AlInSb2 (Cm) / DFT (PBEsol) / unit-cell parameter a 14.85 Å / b lattice parameter 4.487 Å / length of lattice vector c 7.757 Å / β (conventional cell) 100.0 degrees
ZnSc2SiO6 (P21/c) / DFT (PBEsol) / unit-cell parameter a 4.940 Å / b lattice parameter 5.284 Å / length of lattice vector c 8.765 Å
cubic ZrOS, N-for-O substitution, 1-in-8 replacement / DFT (LDA) / unit-cell parameter a 5.620 Å / average of the 3 shortest interatomic distances from the doping site 2.033 Å / change in average atomic volume 0.112 %
half-Heusler MgLiP / DFT (r2SCAN) / unit-cell parameter a 5.976 Å [experiment: a = 6.02 Å (antifluorite type)]
Al2GaScO6 (R3), In-for-Ga substitution, 1-in-4 replacement / DFT (PBEsol) / unit-cell parameter a 5.014 Å / length of lattice vector c 13.25 Å / average of the 6 shortest interatomic distances from the doping site 2.156 Å / change in average atomic volume 1.454 %
Mo3TiN4 (P-6m2), at a (0001) biaxial strain of +1.5% / DFT (PBE) / unit-cell parameter a 2.899 Å / length of lattice vector c 11.25 Å
RuNiSi2 (P21) / DFT (PBEsol) / unit-cell parameter a 4.566 Å / b lattice parameter 4.609 Å / length of lattice vector c 4.566 Å / theoretical density 7.463 g/cc / ⟨d_NN⟩ 2.371 Å / β (conventional cell) 90.05 degrees
Fe2PdNi (P4/mmm), Co substituting for Ni, 12.5% Co / DFT (PBEsol) / unit-cell parameter a 3.623 Å / length of lattice vector c 3.659 Å / average of the 12 shortest interatomic distances from the doping site 2.566 Å / change in average atomic volume -0.028 %
NbTaN (P4/nmm) / DFT (PBEsol) / unit-cell parameter a 3.120 Å / length of lattice vector c 7.924 Å
ZrN (I4/mmm), vanadium-for-Zr substitution, +3% biaxial strain in the (001) plane, 1/16 doping / DFT (PBE) / unit-cell parameter a 3.348 Å / length of lattice vector c 4.514 Å / average of the 6 shortest interatomic distances from the doping site 2.302 Å / change in average atomic volume -0.604 %
AlNi4As3 (P-6m2), Sn-for-Al substitution, 1-in-4 replacement / DFT (PBEsol) / unit-cell parameter a 3.620 Å / length of lattice vector c 9.841 Å / average of the 6 shortest interatomic distances from the doping site 2.509 Å / change in average atomic volume 1.439 %
o-HfO2 (Pca21) / DFT (PBE) / unit-cell parameter a 5.288 Å / b lattice parameter 5.069 Å / length of lattice vector c 5.100 Å / theoretical density 10.23 g/cc / ⟨d_NN⟩ 2.076 Å / smallest interatomic separation 2.048 Å [experiment: HfO2 (phase not stated): density = 10.2 g/cm³]
PtSnSe4 (Imma), Fe-for-Pt substitution, 1-in-4 replacement / DFT (r2SCAN) / unit-cell parameter a 7.443 Å / b lattice parameter 7.699 Å / length of lattice vector c 10.58 Å / average of the 6 shortest interatomic distances from the doping site 2.469 Å / change in average atomic volume -1.333 %
HfB2 (P-3m1) / DFT (r2SCAN) / unit-cell parameter a 3.136 Å / length of lattice vector c 3.481 Å
Ru7Rh3 (P-6m2), Pt substituting for Rh (next to 12 Rh), 11.1% Pt / DFT (PBEsol) / unit-cell parameter a 2.693 Å / length of lattice vector c 21.42 Å / average of the 12 shortest interatomic distances from the doping site 2.708 Å / change in average atomic volume 0.340 %
Li2ZnSnSe4 (I-4), Bi substituting for Zn, 1 in 4 / DFT (PBE) / unit-cell parameter a 6.007 Å / length of lattice vector c 11.78 Å / average of the 4 shortest interatomic distances from the doping site 2.836 Å / change in average atomic volume 4.147 %